Computed values

The (22-1) surface plane of Zr<sub>5</sub>O<sub>2</sub> in #15 was studied in r2SCAN, where its workfunction equals 3.61 eV.